r2SCAN and HSE06 run on Gd2Ge2O7 (gadolinium pyrogermanate) (P1, #1) (remark: signs depend on the cell's orientation) finished: piezoelectric modulus e31 = -0.32 C/m², piezoelectric modulus e32 = 0.12 C/m², piezoelectric modulus e33 = -0.01 C/m², piezoelectric modulus e34 = 0.21 C/m², piezoelectric modulus e35 = -0.11 C/m², piezoelectric modulus e36 = 0.12 C/m²
r2SCAN and r2SCAN+rVV10 run on Ca2MgSbAs (Cmc21) (remark: signs depend on the cell's orientation) finished: ionic contribution to the Pockels coefficient r33 = -1.25 pm/V, ionic contribution to the Pockels coefficient r42 = 0.09 pm/V, ionic contribution to the Pockels coefficient r51 = -0.19 pm/V, ionic contribution to the Pockels coefficient r23 = -0.09 pm/V, ionic contribution to the Pockels coefficient r13 = 0.22 pm/V
r2SCAN run on Fe2Al3Si (Fd-3m) finished: centroid of the Fe-projected phonon DOS = 229 cm^-1, centroid of the Al-projected phonon DOS = 275 cm^-1, centroid of the Si-projected phonon DOS = 312 cm^-1
r2SCAN run on orthorhombic beryllium silicon nitride finished: low-frequency dielectric constant = 8.4